Calculated properties

Nb2C in P-3m1, (11-20) surface, 4.7 Å film by GGA-PBE → surface energy 2.9 J/m²